HSE06 predicts that the (101) surface of Hf4TaN4 (space group I4/m) (11.4 Å film) has a work function of 3.31 eV.
PBEsol gives a neutral Pt vacancy in SrPt2O6 (space group P-31m) (27-atom cell, from the pure elements) a formation energy of 6.19 eV.
r²SCAN+D3(BJ)-ATM predicts that Na on the Si site in CsCl-type ruthenium monosilicide (space group Pm-3m) (1 in every 16 substituted) has a substitution energy of 1.52 eV.
PET-OMAD-S (machine-learned potential) gives a neutral Pd vacancy (site 1 of 4) in Ca3Pd8Au (space group Cm) (36-atom supercell, referenced to the pure elements) a formation energy of 1.22 eV.
r²SCAN+rVV10 gives a neutral F interstitial in W2Re2SSe7 (space group P1) (24-atom cell) a largest shift of a host atom of 0.193 Å.
PBEsol predicts that a neutral Mo antisite on the Ta site in TaNbMoP3 (space group Cm) (36-atom host supercell) has a density of states within about 0.4 eV of the Fermi level of 0.401 states/eV per atom.
MACE-MPA-0+D3(BJ) (machine-learned potential) gives SnGe2SiTe2S6 (space group P1) a formation energy of -0.36 eV/atom.
r2SCAN gives the (110) surface of CsAgS3 (space group C2/c) (10.3 Å thick film) (remark: doubtful: a label or description may not fit the structure that was computed) an ionization potential of 4.96 eV.
HSE06 predicts that GeBi2Se4 (space group R3m) has a theoretical smallest direct gap of 0.486 eV.
HSE06 predicts that a neutral Pt antisite on the Ir site in Sc4IrPt2Zn (space group R-3m) (32-atom supercell, referenced to the pure elements) (remark: doubtful: it includes the strain energy of another functional's geometry) has a formation energy of -0.36 eV.
LAK predicts that the (11-20) surface of SrMg2H6 (space group P-31m) (10.2 Å thick film) (remark: doubtful: the cells may differ in a second way, such as a distortion that only some of them made, so their differences needn't come from the stated change) has an ionization potential of 5.73 eV.
r²SCAN+rVV10 predicts that the (001) surface of SrPdSi (space group P213) (13.0 Å thick film) has a density of states within about 0.2 eV of the Fermi level of 0.476 states/eV per atom.
GFN1-xTB (tight binding) predicts that 1T-niobium disulfide has a volume of 15.3 Å³/atom.
r²SCAN+SOC predicts that In substituting for Mg in MgZnGaAl2 (space group I4mm) (1 in 5) has a density of states within about 0.4 eV of the Fermi level of 0.209 states/eV per atom.
PET-OMat-S (machine-learned potential) predicts that HfTiGe (space group P-62m) has a lowest optical phonon at the zone centre (negative if imaginary) of 99.22 cm⁻¹.
optB88-vdW gives Ba2Zn2Al (space group C2/m) a density of states within about 0.2 eV of the Fermi level of 0.815 states/eV per atom.
PBEsol gives Al on the Si site in Cu2FeSiSe4 (space group Fmm2) (1 in every 4 substituted) a lattice constant a of 7.724 Å, a lattice constant b of 7.761 Å, a lattice constant c of 10.93 Å, a mean distance from the doped site to its 4 nearest neighbours of 2.398 Å and a change in volume per atom of 0.614 %.
LDA gives the (10-10) surface of cesium magnesium iodide (space group P63/mmc) (21.1 Å thick film) a theoretical smallest direct gap of 3.209 eV. When bulk CsMgI3 (CsNiCl3 type, P63/mmc) is measured, the band gap is 4.8 eV (approximate value).
r2SCAN gives Se on the P site (next to 2 Al and 2 In) in In2Al4N3P3 (space group Cm) (dopant: Se, 8.33%) a lattice constant a of 18.56 Å, a lattice constant b of 3.546 Å, a lattice constant c of 6.089 Å, a mean distance from the doped site to its 4 nearest neighbours of 2.483 Å and a change in volume per atom of 0.816 %.
PBEsol predicts that a neutral Ru vacancy (site 1 of 2) in ScBiRu2O6 (space group R3) (30-atom supercell, referenced to the pure elements) has a formation energy of -1.19 eV.
r²SCAN+rVV10 predicts that Hf substituting for Cr in TiCr2 (space group Fd-3m) (1 in 16) has a density of states within about 0.4 eV of the Fermi level of 0.717 states/eV per atom.
HSE06 gives the (11-20) surface of RbCoBiCl6 (space group P312) (6.7 Å film) a mean distance to the nearest neighbour of 2.462 Å, a distance between the film's outermost nuclei of 8.293 Å and a shortest distance between two atoms of 2.247 Å.
r2SCAN gives FeCo3Ni (space group R3m) a density of states within about 0.4 eV of the Fermi level of 0.811 states/eV per atom, a spin polarisation near the Fermi level of -69.22 % and a largest spin moment on one atom of 2.895 μB.
LDA gives Ta3Cr (space group P4/mmm) a density of states within about 0.2 eV of the Fermi level of 1.230 states/eV per atom and a mean Fermi velocity of 4.227 10⁵ m/s.
r2SCAN gives MgTiOs2 (space group Cmmm) a bulk modulus of 187 GPa.
MACE-MPA-0 (machine-learned potential) gives RbKNaSb (space group P-3m1) a shear modulus (Hill average) of 8.38 GPa, a Young's modulus (Hill average) of 20.54 GPa, an elastic constant C11 of 30.24 GPa, an elastic constant C12 of 10.76 GPa, an elastic constant C13 of 5.47 GPa and an elastic constant C33 of 16.07 GPa.
optB86b-vdW gives Mo on the Nb site in C15 NbCo2 (1 in every 8 substituted) a density of states within about 0.4 eV of the Fermi level of 1.570 states/eV per atom.
AM05 predicts that Te on the Si site (site 2 of 3) in HP2-silicon disulfide (1 in every 12 substituted) (remark: doubtful: it includes the strain energy of another functional's geometry) has a substitution energy of 2.81 eV.
LDA (VWN) predicts that NaBaSrO6I (space group F-43m) has a hole mass (harmonic mean over directions) of 1.120 m_e.
PBE0 predicts that B on the Si site in Rb2SiS3 (space group C2/m) (1 in every 6 substituted) has a theoretical widest gap near the Fermi level of 2.688 eV, a theoretical gap between filled and empty levels of 2.688 eV, a net spin moment of the cell of 1 μB and a largest spin moment on one atom of 0.305 μB.
HSE06 predicts that scandium tantalate (space group Pnc2) has an onset of strong absorption (10 per μm) of 5.764 eV, a reflectance at 589 nm of 13.07 %, a refractive index at 589 nm of 2.133, an extinction coefficient at 589 nm of 0.000, a refractive index at 193 nm of 3.192 and an extinction coefficient at 193 nm of 0.903.
r2SCAN predicts that a neutral Se antisite on the Cr site in Cr3Se8 (space group R-3) (33-site supercell, μ_Se at the Se-rich limit) (remark: doubtful: it includes the strain energy of another functional's geometry) has a formation energy of 1.98 eV.